compound & space group & system & method & largest on-site spin moment [μB] \\
\hline
WVSeTe₃ & P3m1, No. 156 & in the WMoSeTe₃ lattice & vdW-DF-cx & 0.966 \\